HSE06 on r2SCAN geometries run on amorphous InGaO_x (In/Ga = 1/2), Ga atom (bonded to 5 O; 3.93 Å from the defect) at an O vacancy holding one H (charge -1; as H on metal; the missing O was bonded to 1 In and 2 Ga; nearest metals Ga at 1.6 Å, In at 1.7 Å, Ga at 2.1 Å, Ga at 3.2 Å and Ga at 3.8 Å) (remark: such values missed their lab check; a learned potential made the glass; metals trap two of the electrons, and in HSE06 such forms are almost never as stable as charge +1) finished: ⁷¹Ga quadrupole coupling C_Q (eQV_zz/h) = -23.9 MHz
LAK on r2SCAN geometries run on amorphous oxide with a metal composition of In:Ga:Zn = 2:3:1, Ga atom (bonded to 4 O; 3.09 Å from the defect) at interstitial H (charge -1; as H on metal; nearest metals Zn at 1.6 Å, Zn at 1.8 Å, In at 2.6 Å, Ga at 3.1 Å and Ga at 3.4 Å) (remark: such values missed their lab check; a learned potential made the glass; usually not the lowest form at this charge; includes a lasting rearrangement of the glass) finished: ⁷¹Ga quadrupole coupling C_Q (eQV_zz/h) = 19.1 MHz
DFT (r2SCAN) run on amorphous InGaO_x (In/Ga = 1/1), Ga atom (bonded to 5 O at 1.85 to 2.06 Å), quenched sample no. 8, free of defects (remark: such values missed their lab check; a learned potential made the glass) finished: ⁷¹Ga quadrupole coupling C_Q (eQV_zz/h) = 10.1 MHz, EFG asymmetry parameter η = 0.80
DFT (r2SCAN) run on amorphous InGaO_x (In/Ga = 1/5), Ga atom (with a share of the trapped electrons; neighbours O at 1.86, 1.90 and 1.96 Å; nearest metal Ga at 2.62 Å; 1.41 Å from the defect) at an O vacancy (charge 0; the missing O was bonded to 1 In and 2 Ga; nearest metals Ga at 1.3 Å, Ga at 1.4 Å, In at 2.6 Å, Ga at 3.3 Å and In at 3.7 Å) (remark: such values missed their lab check; a learned potential made the glass) finished: ⁷¹Ga quadrupole coupling C_Q (eQV_zz/h) = -23.3 MHz, EFG asymmetry parameter η = 0.54
LAK on r2SCAN geometries run on amorphous Ga-Zn oxide (Ga:Zn = 1:1), Ga atom (bonded to 5 O; 3.49 Å from the defect) at interstitial H (charge -1; as H on metal; nearest metals Zn at 1.6 Å, Zn at 2.2 Å, Zn at 2.4 Å, Zn at 2.8 Å and Ga at 2.8 Å) (remark: such values missed their lab check; a learned potential made the glass; usually not the lowest form at this charge; includes a lasting rearrangement of the glass) finished: ⁷¹Ga quadrupole coupling C_Q (eQV_zz/h) = 14.2 MHz
HSE06 on r2SCAN geometries run on amorphous GaZnO_x (Ga/Zn = 2/1), Ga atom (bonded to 4 O; 3.48 Å from the defect) at an O vacancy (charge 0; the missing O was bonded to 2 Ga and 1 Zn; nearest metals Ga at 1.2 Å, Ga at 1.5 Å, Zn at 2.7 Å, Ga at 3.5 Å and Zn at 3.6 Å) (remark: such values missed their lab check; a learned potential made the glass; includes a lasting rearrangement of the glass) finished: ⁷¹Ga quadrupole coupling C_Q (eQV_zz/h) = 11.7 MHz
LAK on r2SCAN geometries run on non-crystalline Ga2O3, Ga atom (bonded to 5 O; 2.59 Å from the defect) at interstitial H (charge -1; as a hydroxyl; nearest metals Ga at 2.4 Å, Ga at 2.4 Å, Ga at 2.6 Å, Ga at 2.6 Å and Ga at 2.6 Å) (remark: such values missed their lab check; a learned potential made the glass; metals trap two of the electrons; includes a lasting rearrangement of the glass) finished: ⁷¹Ga quadrupole coupling C_Q (eQV_zz/h) = 14.9 MHz
DFT (r2SCAN) run on amorphous In-Ga-Zn oxide (In:Ga:Zn = 1:4:1), Ga atom (bonded to 4 O; to 5 O without the defect; 2.34 Å from the defect) at interstitial H (charge -1; as a hydroxyl; nearest metals Ga at 2.3 Å, Ga at 2.5 Å, Ga at 2.5 Å, Ga at 2.6 Å and Ga at 2.7 Å) (remark: such values missed their lab check; a learned potential made the glass; it may ionize in a larger cell; metals trap two of the electrons, and in HSE06 such forms are almost never as stable as charge +1) finished: ⁷¹Ga quadrupole coupling C_Q (eQV_zz/h) = -26.1 MHz, EFG asymmetry parameter η = 0.78
DFT (r2SCAN) run on amorphous GaZnO_x (Ga/Zn = 1/2), Ga atom (bonded to 4 O at 1.82 to 1.89 Å), quenched sample no. 4, free of defects (remark: such values missed their lab check; a learned potential made the glass; the sign means little, as η is near 1) finished: ⁷¹Ga quadrupole coupling C_Q (eQV_zz/h) = -12.8 MHz, EFG asymmetry parameter η = 0.99
DFT (r2SCAN) run on amorphous GaZnO_x (Ga/Zn = 5/1), Ga atom (bonded to 4 O; to 5 O without the defect; 3.30 Å from the defect) at an O vacancy holding one H (charge -1; as H on metal; the missing O was bonded to 2 Ga and 2 Zn; nearest metals Zn at 1.6 Å, Ga at 1.8 Å, Ga at 2.1 Å, Zn at 2.2 Å and Ga at 3.2 Å) (remark: such values missed their lab check; a learned potential made the glass; metals trap two of the electrons) finished: ⁷¹Ga quadrupole coupling C_Q (eQV_zz/h) = -21.1 MHz, EFG asymmetry parameter η = 0.80
LAK on r2SCAN geometries run on amorphous InGaZnO4 with a low mass density of 5.24 g cm⁻³, Ga atom (bonded to 4 O; to 5 O without the defect; 1.95 Å from the defect) at an O vacancy (charge +2; the missing O was bonded to 1 In and 2 Ga; nearest metals Ga at 2.0 Å, In at 2.6 Å, Zn at 2.8 Å, Ga at 2.8 Å and Ga at 3.2 Å) (remark: such values missed their lab check; a learned potential made the glass; includes a lasting rearrangement of the glass) finished: ⁷¹Ga quadrupole coupling C_Q (eQV_zz/h) = 9.0 MHz
DFT (r2SCAN) run on amorphous oxide with a metal composition of In:Ga:Zn = 1:2:1, Ga atom (bonded to 5 O at 1.91 to 2.00 Å), quenched sample no. 8, free of defects (remark: such values missed their lab check; a learned potential made the glass) finished: ⁷¹Ga quadrupole coupling C_Q (eQV_zz/h) = 22.5 MHz, EFG asymmetry parameter η = 0.18
DFT (r2SCAN) run on amorphous oxide with a metal composition of In:Ga:Zn = 3:2:1, Ga atom (bonded to 4 O; 3.55 Å from the defect) at an O vacancy holding two H (charge +2; as one H on metal and a hydroxyl; the missing O was bonded to 2 In and 2 Ga; nearest metals Ga at 1.7 Å, In at 2.3 Å, In at 2.4 Å, Ga at 2.6 Å and In at 3.5 Å) (remark: such values missed their lab check; a learned potential made the glass) finished: ⁷¹Ga quadrupole coupling C_Q (eQV_zz/h) = -33.7 MHz, EFG asymmetry parameter η = 0.18